Simulation summary

* SiH4 on an isolated monolayer of MoSe2, non-dissociative adsorption, θ = 0.66 nm⁻²: ωB97M-V//r2SCAN+rVV10 (remark: not checked against measurements) adsorption energy, defined as E(adsorbate/surface) − E(surface) − E(free adsorbate) -0.23 eV
* O2 on hydroxylated w-ZnO(0001) with 5.6 bridge-bonded OH per nm², non-dissociative adsorption, θ = 0.92 nm⁻²: HSE06-D3//r2SCAN+rVV10 (remark: not checked against measurements; the slab has an unscreened polarization field) adsorption energy, defined as E(adsorbate/surface) − E(surface) − E(free adsorbate) -0.09 eV
* MeOH adsorbed on Si0.5Ge0.5(100)-(2×1), with one H on each dimer atom, non-dissociative adsorption, θ = 0.82 nm⁻²: RPA+rSE@PBEsol//r2SCAN+rVV10 (remark: not checked against measurements; one random arrangement of the alloy) adsorption energy, defined as E(adsorbate/surface) − E(surface) − E(free adsorbate) -0.32 eV
* AlH2I on the Al/Rh-terminated (110) surface of RhAl: optB88-vdW//rev-vdW-DF2 (remark: the same calculation in rev-vdW-DF2 missed its lab check; a bond is so stretched that an adsorbate may be little more than its pieces; some starts fell apart, so it may be short-lived) energy of adsorption (negative = exothermic) -3.03 eV, formation energy, ΔE_form, using solid Al, HI gas and H2 gas as references -3.27 eV
* adsorbed NO on Mo(111): RPBE//rev-vdW-DF2 (remark: the same calculation in rev-vdW-DF2 missed its lab check) energy of adsorption (negative = exothermic) -2.70 eV, formation energy referenced to gas-phase NH3, H2O and H2 1.39 eV
* SnCl4 adsorbed on a free monolayer of MoS2, coverage 0.72 per nm², intact: rev-vdW-DF2//r2SCAN+rVV10 (remark: not checked against measurements) adsorption energy, defined as E(adsorbate/surface) − E(surface) − E(free adsorbate) -0.41 eV
* Al(EtCp) adsorbed on Al/Ni-terminated NiAl(110): r2SCAN+rVV10//rev-vdW-DF2 (remark: the same calculation in rev-vdW-DF2 missed its lab check) energy of adsorption (negative = exothermic) -3.07 eV, formation energy, ΔE_form, using solid Al, CH4 gas and H2 gas as references 5.98 eV
* CH4 adsorbed on Ir(111) precovered with 5.8 CH3C per nm², 1.03 nm² cell: RPBE//rev-vdW-DF2 (remark: the same calculation in rev-vdW-DF2 missed its lab check on clean surfaces) energy of adsorption (negative = exothermic) 0.13 eV, coverage-induced change in adsorption energy from the clean surface (positive if weaker) 0.04 eV
* CH3 adsorbed on Ru(0001) already carrying 13.8 O adatoms per square nanometre, A = 1.02 nm²: r2SCAN+rVV10//rev-vdW-DF2 (remark: the same calculation in rev-vdW-DF2 missed its lab check on clean surfaces) energy of adsorption (negative = exothermic) -1.05 eV, coverage-induced change in adsorption energy from the clean surface (positive if weaker) 1.42 eV
* atomic H adsorbed on GaN(0001), with three Cl for every four top Ga atoms, 0.95 adsorbates per nm²: HSE06-D3//r2SCAN+rVV10 (remark: not checked against measurements; the slab has an unscreened polarization field; a bond of the surface opens) adsorption energy, defined as E(adsorbate/surface) − E(surface) − E(free adsorbate) -0.82 eV, Ead referenced to 0.5 H2 1.45 eV
* trisilylamine adsorbed on bare θ-TaN(0001), ending in Ta, non-dissociative adsorption, θ = 1.12 nm⁻²: r2SCAN+rVV10 (remark: this method missed its lab check; the surface is metastable, as it has a lower form; at best metastable, as a reacted form is lower in r2SCAN+rVV10) adsorption energy, defined as E(adsorbate/surface) − E(surface) − E(free adsorbate) -7.96 eV
* Al(N(CH3)2)2(CH3) adsorbed on Al-terminated γ-TiAl(110): r2SCAN+rVV10//rev-vdW-DF2 (remark: the same calculation in rev-vdW-DF2 missed its lab check; the slab's lower magnetic state isn't used) energy of adsorption (negative = exothermic) -2.87 eV, E_form using solid Al and CH4, NH3 and H2 gases as references 1.60 eV
* C2H6 on trimethylsilylated α-cristobalite SiO2(101) (2.4 OSiMe3 and 2.4 OH per nm²), non-dissociative adsorption, θ = 0.61 nm⁻²: r2SCAN+rVV10 (remark: not checked against measurements; one of several forms of this termination) adsorption energy, defined as E(adsorbate/surface) − E(surface) − E(free adsorbate) -0.31 eV
* atomic Cl on O-precovered Rh(211) (7.5 O/nm²), A = 1.07 nm²: RPBE//rev-vdW-DF2 (remark: the same calculation in rev-vdW-DF2 missed its lab check on clean surfaces) energy of adsorption (negative = exothermic) -2.58 eV, coverage-induced change in adsorption energy from the clean surface (positive if weaker) 0.82 eV
* O3 adsorbed on β-Si3N4(0001) with 6.0 OH and 6.0 NH per nm², coverage 0.67 per nm², intact: r2SCAN+rVV10 (remark: not checked against measurements; the gap nearly closes, so it's sensitive to the cell and method; the surface is metastable, as it has a lower form) adsorption energy, defined as E(adsorbate/surface) − E(surface) − E(free adsorbate) -0.39 eV
* adsorbed SiHBr3 on W(110): RPBE//rev-vdW-DF2 (remark: the same calculation in rev-vdW-DF2 missed its lab check; some starts fell apart, so it may be short-lived) energy of adsorption (negative = exothermic) 0.40 eV, formation energy referenced to gas-phase HBr, SiH4 and H2 -1.65 eV
* C5Me5H adsorbed on bare Cu(111), coverage 1.14 per nm², intact: r2SCAN+rVV10 (remark: this method missed its lab check) adsorption energy, defined as E(adsorbate/surface) − E(surface) − E(free adsorbate) -1.21 eV
* H2O/chlorinated rutile-TiO2(110) (Cl_t 2.6 nm⁻², Cl_br 2.6 nm⁻²), non-dissociative adsorption, θ = 0.87 nm⁻²: r2SCAN+rVV10 (remark: not checked against measurements; depends on the slab's thickness) adsorption energy, defined as E(adsorbate/surface) − E(surface) − E(free adsorbate) -1.34 eV
* CHF3 adsorbed on AlN(0001) with NH2 on 3/4 of the top Al atoms and NH3 on the remaining 1/4, non-dissociative adsorption, θ = 1.00 nm⁻²: RPBE-D3//r2SCAN+rVV10 (remark: not checked against measurements; the slab has an unscreened polarization field) adsorption energy, defined as E(adsorbate/surface) − E(surface) − E(free adsorbate) -0.23 eV
* hydroxylated monoclinic ZrO2(-111) (4.5 bridging OH per nm²) with adsorbed O2, non-dissociative adsorption, θ = 0.75 nm⁻²: ωB97M-V//r2SCAN+rVV10 (remark: not checked against measurements) adsorption energy, defined as E(adsorbate/surface) − E(surface) − E(free adsorbate) -0.22 eV
* benzaldehyde adsorbed on bare TiN(100), coverage 0.86 per nm², intact: r2SCAN+rVV10 (remark: this method missed its lab check) adsorption energy, defined as E(adsorbate/surface) − E(surface) − E(free adsorbate) -2.34 eV
* InBr3 adsorbed on hydroxylated α-Al2O3(0001), with 15.3 bridging OH per nm², coverage 0.73 per nm², intact: rev-vdW-DF2//r2SCAN+rVV10 (remark: not checked against measurements; counts from the monomer, though the vapour can be largely dimers) adsorption energy, defined as E(adsorbate/surface) − E(surface) − E(free adsorbate) -2.08 eV
* MoF6 precursor or reactant on an unpassivated β-Ga2O3(010) surface, non-dissociative adsorption, θ = 0.73 nm⁻²: RPBE-D3//r2SCAN+rVV10 (remark: not checked against measurements; partly dissociated, with a bond stretched by over 18%; the surface is metastable, as it has a lower form; at best metastable, as a reacted form is lower in r2SCAN+rVV10; a bond of the surface opens) adsorption energy, defined as E(adsorbate/surface) − E(surface) − E(free adsorbate) -2.02 eV
* AlH2(acac) adsorbed on Al/Co-terminated CoAl(110), acac: acetylacetonate: rev-vdW-DF2 (remark: this method missed its lab check; some starts fell apart, so it may be short-lived) energy of adsorption (negative = exothermic) -3.49 eV, E_form using solid Al and CH4, H2O and H2 gases as references 0.74 eV
* EtOH adsorbed on Ge(100)-(2×1), with one H on each dimer atom, non-dissociative adsorption, θ = 0.78 nm⁻²: HSE06-D3//r2SCAN+rVV10 (remark: not checked against measurements) adsorption energy, defined as E(adsorbate/surface) − E(surface) − E(free adsorbate) -0.35 eV
* HCl adsorbed on aminated monoclinic HfO2(001), with 3.8 bridging NH2 and 3.8 bridging OH per nm², coverage 0.95 per nm², intact: RPA+rSE@PBEsol//r2SCAN+rVV10 (remark: not checked against measurements; the surface is metastable, as it has a lower form; at best metastable, as a reacted form is lower in r2SCAN+rVV10) adsorption energy, defined as E(adsorbate/surface) − E(surface) − E(free adsorbate) -0.26 eV
* HfCl4 on GaAs(100)(2×2) terminated by As dimers carrying one H per dimer, non-dissociative adsorption, θ = 0.78 nm⁻²: rev-vdW-DF2//r2SCAN+rVV10 (remark: not checked against measurements) adsorption energy, defined as E(adsorbate/surface) − E(surface) − E(free adsorbate) -0.73 eV
* CH3I adsorbed on the (110) facet of Al3Ta with Al as the terminating layer: optB88-vdW//rev-vdW-DF2 (remark: the same calculation in rev-vdW-DF2 missed its lab check) energy of adsorption (negative = exothermic) -0.51 eV, formation energy referenced to gas-phase CH4, HI and H2 0.13 eV
* SiHF3 adsorbed on the (10-12) facet of TaSi2 with Si as the terminating layer: optB88-vdW//rev-vdW-DF2 (remark: the same calculation in rev-vdW-DF2 missed its lab check; some starts fell apart, so it may be short-lived) energy of adsorption (negative = exothermic) -0.31 eV, formation energy referenced to gas-phase HF, SiH4 and H2 -4.38 eV
* adsorbed methanol on the bare (111) surface of palladium, non-dissociative adsorption, θ = 0.95 nm⁻²: vdW-DF2 (remark: the same calculation in r2SCAN+rVV10 missed its lab check) adsorption energy, defined as E(adsorbate/surface) − E(surface) − E(free adsorbate) -0.44 eV
* MoOCl4 on Si-terminated tetragonal MoSi2(112): optB88-vdW//rev-vdW-DF2 (remark: the same calculation in rev-vdW-DF2 missed its lab check; the surface itself rearranges) energy of adsorption (negative = exothermic) -2.97 eV, E_form using solid Mo and HCl, H2O and H2 gases as references -4.12 eV
* atomic F adsorbed on Co/Si-terminated CoSi(100): rev-vdW-DF2 (remark: this method missed its lab check) energy of adsorption (negative = exothermic) -5.02 eV, E_f (vs. HF(g), H2(g)) -1.13 eV